DFT results

Q: What does r2SCAN+D4 give for Bi2Sb2Te3 (R-3m, rhombohedral)?
A: The D_calc is 7.30 g/cm^3, the energy relative to competing phases is 16 meV per atom and the total DOS at the Fermi energy is 0.02 per eV per atom.

Task: estimate the DFT (r2SCAN) result for MgZrF6 (Pn-3, cubic).
Answer: D_calc 3.06 g/cm^3, energy relative to competing phases -3 meV per atom and cohesive energy per atom 5.55 eV per atom

Task: estimate the r2SCAN+rVV10 result for BaAu2SnSe4 (I222, orthorhombic).
Answer: D_calc 6.96 g/cm^3, energy relative to competing phases 22 meV per atom and cohesive energy per atom 3.82 eV per atom

Q: What does r2SCAN+rVV10 give for RaAg2S2 (I41/amd, tetragonal)?
A: The D_calc is 6.04 g/cm^3, the energy relative to competing phases is 30 meV per atom and the cohesive energy per atom is 3.83 eV per atom.

Task: estimate the r2SCAN+rVV10 result for Rb2YBiS4 (P2/m).
Answer: D_calc 4.48 g/cm^3, energy relative to competing phases 0 meV per atom and cohesive energy per atom 4.17 eV per atom

Task: estimate the r2SCAN+rVV10 result for Cs3LaBi2 (Ibam, orthorhombic).
Answer: D_calc 4.89 g/cm^3, energy relative to competing phases 63 meV per atom and cohesive energy per atom 2.67 eV per atom

Task: estimate the DFT (r2SCAN) result for Hf2Ta2O9 (P-1).
Answer: D_calc 10.73 g/cm^3, energy relative to competing phases 15 meV per atom and cohesive energy per atom 7.57 eV per atom

Task: estimate the DFT (r2SCAN) result for wurtzite-stannite Cu2ZnSiSe4.
Answer: D_calc 5.27 g/cm^3, energy relative to competing phases 3 meV per atom and cohesive energy per atom 3.49 eV per atom
In the lab, it shows a density of 5.22 g/cm³ (orthorhombic, experimental density).

Q: What does DFT (r2SCAN) give for Fe2NiBe4Si2 (I4/mmm, tetragonal)?
A: The D_calc is 5.19 g/cm^3, the energy relative to competing phases is 98 meV per atom, the cohesive energy per atom is 4.48 eV per atom and the total DOS at the Fermi energy is 0.27 per eV per atom.

Q: What does DFT (r2SCAN) give for GdRh3B2 (P6/mmm)?
A: The D_calc is 10.26 g/cm^3, the energy relative to competing phases is 2 meV per atom, the cohesive energy per atom is 6.20 eV per atom and the total DOS at the Fermi energy is 0.50 per eV per atom.

Q: What does DFT (r2SCAN) give for RbCr2H6F (Cmc21)?
A: The D_calc is 2.52 g/cm^3 and the cohesive energy per atom is 2.76 eV per atom.

Task: estimate the DFT (r2SCAN) result for ZrNi3H4 (Pmn21).
Answer: D_calc 7.03 g/cm^3, energy relative to competing phases 44 meV per atom, cohesive energy per atom 3.89 eV per atom and total DOS at the Fermi energy 0.19 per eV per atom

Q: What does DFT (r2SCAN) give for Cs2Fe(SO4)2 (C2/m, monoclinic)?
A: The D_calc is 3.66 g/cm^3, the energy relative to competing phases is 68 meV per atom and the cohesive energy per atom is 4.41 eV per atom.

Q: What does DFT (PBE) give for RbBaNbSe4 (P21/m, monoclinic)?
A: The D_calc is 4.12 g/cm^3, the energy relative to competing phases is -91 meV per atom and the cohesive energy per atom is 4.20 eV per atom.

Q: What does DFT (r2SCAN) give for Rh4CuAl3 (I4/mmm, tetragonal)?
A: The D_calc is 8.84 g/cm^3, the cohesive energy per atom is 5.47 eV per atom and the total DOS at the Fermi energy is 0.34 per eV per atom.

Task: estimate the r2SCAN+rVV10 result for Cs2PbFe(CN)6 (R-3, rhombohedral) (spin-paired calculation).
Answer: D_calc 3.60 g/cm^3 and cohesive energy per atom 5.44 eV per atom

Q: What does r2SCAN+rVV10 give for Na2CaCdSb2 (Pmc21, orthorhombic)?
A: The D_calc is 4.45 g/cm^3, the energy relative to competing phases is -43 meV per atom and the cohesive energy per atom is 2.64 eV per atom.

Q: What does DFT (r2SCAN) give for Mn2CuBe6 (P-3m1, trigonal)?
A: The D_calc is 4.50 g/cm^3, the energy relative to competing phases is 34 meV per atom, the cohesive energy per atom is 3.85 eV per atom and the total DOS at the Fermi energy is 0.29 per eV per atom.

Q: What does DFT (r2SCAN) give for LiPt3O4 (Pm-3n, cubic)?
A: The D_calc is 11.96 g/cm^3, the energy relative to competing phases is 30 meV per atom, the cohesive energy per atom is 4.65 eV per atom and the total DOS at the Fermi energy is 0.12 per eV per atom.

Q: What does DFT (r2SCAN) give for Ni2SnS2 (Pbcn, orthorhombic)?
A: The D_calc is 6.35 g/cm^3, the energy relative to competing phases is 111 meV per atom, the cohesive energy per atom is 4.03 eV per atom and the total DOS at the Fermi energy is 0.46 per eV per atom.

Task: estimate the r2SCAN+rVV10 result for K3TeO3F3 (R3, rhombohedral).
Answer: D_calc 3.48 g/cm^3, energy relative to competing phases 6 meV per atom and cohesive energy per atom 3.84 eV per atom

Q: What does r2SCAN+rVV10 give for Li2GeF6 (P-31m, trigonal)?
A: The D_calc is 3.37 g/cm^3, the energy relative to competing phases is 77 meV per atom and the cohesive energy per atom is 4.33 eV per atom.

Q: What does DFT (PBE) give for cubic Sc3In (spin-paired calculation)?
A: The D_calc is 4.46 g/cm^3, the cohesive energy per atom is 3.95 eV per atom and the total DOS at the Fermi energy is 2.24 per eV per atom.
When Sc3In (hexagonal, P63/mmc) is measured, the density is 4.38 g/cm³.

Q: What does r2SCAN+U give for Na4Fe3O8 (R-3m, rhombohedral)?
A: The D_calc is 3.99 g/cm^3 and the energy relative to competing phases is 141 meV per atom.

Task: estimate the DFT (r2SCAN) result for V3Ni20B6 (Fm-3m, cubic).
Answer: D_calc 8.31 g/cm^3, energy relative to competing phases -13 meV per atom, cohesive energy per atom 5.28 eV per atom and total DOS at the Fermi energy 0.72 per eV per atom

Task: estimate the DFT (PBE) result for Li6Ti2B6F5 (R-3m, rhombohedral).
Answer: D_calc 2.93 g/cm^3, energy relative to competing phases 59 meV per atom, cohesive energy per atom 5.21 eV per atom and total DOS at the Fermi energy 0.13 per eV per atom

Q: What does DFT (PBE) give for Rb3U3Se2S4 (C2/m, monoclinic)?
A: The D_calc is 5.97 g/cm^3, the energy relative to competing phases is 28 meV per atom, the cohesive energy per atom is 4.54 eV per atom and the total DOS at the Fermi energy is 1.05 per eV per atom.

Q: What does DFT (r2SCAN) give for Cs3CuCoO5 (P-1)?
A: The D_calc is 4.54 g/cm^3, the energy relative to competing phases is 55 meV per atom and the cohesive energy per atom is 3.77 eV per atom.

Task: estimate the DFT (r2SCAN) result for Rb3Mn4F12 (Im-3m).
Answer: D_calc 4.11 g/cm^3, energy relative to competing phases 7 meV per atom, cohesive energy per atom 4.34 eV per atom and total DOS at the Fermi energy 0.16 per eV per atom

Q: What does r2SCAN+rVV10 give for AgHgOI (P21/c, monoclinic)?
A: The D_calc is 8.03 g/cm^3 and the cohesive energy per atom is 2.38 eV per atom.

Q: What does r2SCAN+rVV10 give for Cu2HgHfTe4 (P-42m, tetragonal)?
A: The D_calc is 7.31 g/cm^3 and the cohesive energy per atom is 3.64 eV per atom.

Q: What does r2SCAN+rVV10 give for BaZnSiS4 (I222)?
A: The D_calc is 3.44 g/cm^3, the energy relative to competing phases is 17 meV per atom and the cohesive energy per atom is 4.40 eV per atom.